* (2×1)-reconstructed Si(100) surface with one H per dimer atom, of which 0.8 per nm² are then replaced with I, recoil ejection of SiI from the surface, kick along the outward normal to the group SiI as a whole, which has 3 Si-Si bonds to the surface and whose Si lies 2.29 Å below the highest atom, 1.18 nm² cell at 0 K, one trajectory after a recoil of 33.0 eV: r2SCAN molecular dynamics net spin moment inside the atomic spheres of the SiI at 8.33 fs 0.00 μ_B, net spin moment inside the atomic spheres of the SiI at 16.8 fs 0.00 μ_B, net spin moment inside the atomic spheres of the SiI at 25.36 fs 0.00 μ_B, net spin moment inside the atomic spheres of the SiI at 34.02 fs 0.00 μ_B, net spin moment inside the atomic spheres of the SiI at 42.8 fs 0.00 μ_B, net spin moment inside the atomic spheres of the SiI at 51.72 fs 0.00 μ_B
* α-quartz silica, vacancy-H pair (V_Si–H_i), net spin 1 μB at charge 0 and 0 μB at charge -1, in a metastable form at charge -1: DD-r2SCAN (remark: one vibration describes it poorly; such values missed their lab check) Huang–Rhys factor on the q = 0 potential energy surface, starting from the q = -1 structure 59, effective phonon energy at charge 0, 0/-1 configuration coordinate 36 meV, Huang–Rhys factor on the q = -1 potential energy surface, starting from the q = 0 structure 45, effective phonon energy at charge -1, 0/-1 configuration coordinate 48 meV, PL band width W(0 K) for hole capture by the -1 state 0.62 eV